Simulation summary

a learned potential, in random cells that it relaxed and DFT didn't run on TaReSi4 [P4/mmm], pair: Re Ta finished: MLFF-predicted energy of ordering for MLFF-relaxed structures not relaxed in DFT = -8 meV per atom
Boltzmann equation in r²SCAN run on AlBe₂LiS₄ [No. 14] finished: off-diagonal share of the lattice thermal conductivity at 300 K from r2SCAN Boltzmann transport = 1.70 %, r2SCAN Boltzmann-transport lattice thermal conductivity anisotropy (highest/lowest direction) at 300 K = 1.53, lowest directional κL at 300 K (r2SCAN) = 13.4 W/mK, ⟨Γ/ω⟩ (phonon BTE, r2SCAN, 300 K) = 0.84 %, r2SCAN BTE lattice thermal conductivity at 300 K, averaged over x, y and z = 17.55 W/mK
r²SCAN+rVV10 run on TaHfZnN₃ [No. 160] finished: density ρ = 11.39 g cm⁻³, E_hull (compound itself excluded from the hull) = 104 meV per atom, E_coh per atom = 6.42 eV atom⁻¹
r²SCAN run on Be₁₀Mn₄LuSiAs₉ [No. 8] finished: shear modulus = 49 GPa, modulus of elasticity = 123 GPa